Q: What does PBEsol + Boltzmann transport with a constant mean free path give for YCu₂Si₂ (space group I4/mmm) (after r2SCAN structural relaxation) (remark: the same calculation in r2SCAN missed its lab check)?
A: The 295 K ordinary Hall coeff. (low field, B along a, − for electrons, + for holes) is 3.41 ×10⁻¹⁰ m³/C, the ordinary Hall coefficient R_0 in the low-field limit (T = 295 K, H ∥ c, negative for electrons) is 2.49 ×10⁻¹⁰ m³/C and the directionally averaged low-field Hall coefficient R_0 at T = 295 K is 3.10 ×10⁻¹⁰ m³/C.

Task: estimate the r²SCAN+rVV10 result for the reaction Si-N + HF → Si-F + H-N of one molecule with one Si-N bond in amorphous silicon nitride with excess silicon and 13 at.% incorporated H (SiN:H, simulated as Si₅₂N₅₆H₁₆) (for one typical Si–N bond of length 1.71 Å, Si bound to 1 H and 3 N, departing N bound to 3 Si, Si–N–Si angles of 115° and 118° to this bond) (remark: the glass is a bond-switching model).
Answer: ZPE correction to the energy of the reactant complex (relative to the isolated molecule and pristine glass) 0.07 eV

Task: estimate the transition-state theory on rev-vdW-DF2//r²SCAN+rVV10 result for the reaction [C4H9S]* + Ru(tmm)(CO)3 → [C4H9S]Ru(tmm)(CO)2* + CO (Ru(tmm)(CO)3 = tricarbonyl(trimethylenemethane)ruthenium) at a full inhibitor layer of butanethiol (bound by BuSH → C4H9S* + H*; 5.1 per nm²) on bare C54-TiSi2(001) (1.57 nm² cell, gas at 10 Pa) (remark: not checked against measurements; a structure isn't fully relaxed; from a constrained structure, not a true saddle; the final products' energy is unknown; the slab has a lower form; with estimated vibrations).
Answer: base-10 logarithm of the per-site net rate in s⁻¹ at 150 °C, assuming no competing reactions -54.7, base-10 logarithm of the per-site net rate in s⁻¹ at 250 °C, assuming no competing reactions -44.7 and base-10 logarithm of the per-site net rate in s⁻¹ at 350 °C, assuming no competing reactions -37.9

Q: What does LAK on r²SCAN geometries give for an O atom (bonded to 2 In and 2 Zn; 3.97 Å from the defect) at interstitial H (charge -1; as H on metal; nearest metals Zn at 1.6 Å, In at 2.1 Å, In at 3.1 Å, In at 3.6 Å and Zn at 3.6 Å) in a-In-Zn-O (cation ratio In:Zn = 2:1) (remark: such values missed their lab check; a learned potential made the glass; usually not the lowest form at this charge)?
A: The ¹⁷O quadrupole coupling constant (C_Q) is 2.61 MHz.

Q: What does r²SCAN on PBEsol geometries give for antisite disorder in Al3Zr (space group I4/mmm) (D023 structure, long-range order parameter 0.49, where 1 is ordered and 0 random) (remark: a cell changed shape, which a film might not allow)?
A: The electronic density of states at the Fermi energy, N(E_F) is 0.46 states/(eV atom) and the energy per atom relative to the perfect crystal is 0.262 eV/atom.

Q: What does HSE06 on r²SCAN geometries give for an O atom (bonded to 3 In and 1 Zn; 3.21 Å from the defect) at an O vacancy holding two H (charge 0; as two H on metals; the missing O was bonded to 4 In; nearest metals In at 2.3 Å, In at 2.6 Å, In at 2.6 Å, In at 2.8 Å and Zn at 3.0 Å) in a-In-Zn-O (cation ratio In:Zn = 1:2) (remark: such values missed their lab check; a learned potential made the glass)?
A: The ¹⁷O quadrupole coupling constant (C_Q) is 2.64 MHz.

Task: estimate the HSE result for a substitutional sulfur dopant in diamond cubic Si (space group Fd3̄m) (lowest-energy structure taken separately for each charge).
Answer: Ω_rel for q = +2 with E_F at the valence-band maximum 0.0 Å³, ΔV_rel (q = +2, E_F = E_C) -5.7 Å³, rate of change of the formation energy with equibiaxial tensile strain in (001), charge +2, Fermi level at the top of the valence band 0 meV/% and slope of defect formation energy vs. tensile strain, uniaxial stress along [110], charge +2, Fermi level at the valence band edge 0 meV/%

Task: estimate the r²SCAN with half a core hole result for an O atom (neighbours Ga at 1.80 Å (which has 4 O), Ga at 1.96 Å (6 O), In at 2.09 Å (5 O)) in amorphous In-Ga-Zn oxide (In:Ga:Zn = 1:1:2) (defect-free, quenched sample 2, 1 eV broadening, energy scale calibrated to ZnO's measured peak) (remark: such values missed their lab check; a learned potential made the glass).
Answer: oxygen K-edge XAS onset (0.25 Mb cross-section threshold) 532.04 eV, O K-edge absorption centroid position in the 528–548 eV window 539.34 eV, energy of the 1st of 4 peaks in the oxygen K-edge X-ray absorption spectrum 535.8 eV, photon energy of O K-edge absorption peak 2 of 4 537.7 eV, energy of the 3rd of 4 peaks in the O K-edge XAS spectrum 540.2 eV and photon energy of the 4th of 4 absorption maxima at the oxygen K edge 545.9 eV

Task: estimate the r²SCAN result for the 13 O atoms (those within 4 Å of the defect) at an O vacancy holding one H (charge +1; as H on metal; the missing O was bonded to 3 In and 1 Ga; nearest metals Ga at 1.7 Å, In at 2.2 Å, In at 2.5 Å, Ga at 3.3 Å and In at 3.4 Å) in a-In-Ga-O (cation ratio In:Ga = 3:1) (remark: not checked against measurements; a learned potential made the glass; without the cell's charged background, about 0.2 eV higher per unit of positive charge).
Answer: mean O 1s binding energy shift in the initial-state approximation, relative to the same atoms without the defect 0.05 eV

Q: What does r²SCAN-D4//PBE0-D3(BJ) give for the gas-phase reaction GaH2Me → GaH2 + Me (remark: not checked against measurements)?
A: The ΔH_diss(298 K) of the bond is 294.3 kJ mol⁻¹.

Q: What does r²SCAN give for a Ga atom (bonded to 5 O; 3.45 Å from the defect) at interstitial H (charge -1; as a hydroxyl; nearest metals Ga at 2.4 Å, In at 2.6 Å, In at 2.6 Å, In at 2.6 Å and In at 2.9 Å) in amorphous In-Ga-Zn oxide (In:Ga:Zn = 2:2:1) (remark: such values missed their lab check; a learned potential made the glass; it may ionize in a larger cell; metals trap two of the electrons, and in HSE06 such forms are almost never as stable as charge +1; the sign means little, as η is near 1)?
A: The NQCC C_Q for Ga-71 is -17.3 MHz and the η_Q is 0.97.

Q: What does optB88-vdW//rev-vdW-DF2 give for B2 on Ru/Si-terminated RuSi(110) (CsCl prototype) (remark: the same calculation in rev-vdW-DF2 missed its lab check)?
A: The ΔE_form (ref. BH₃(g) and H₂(g)) is -0.49 eV.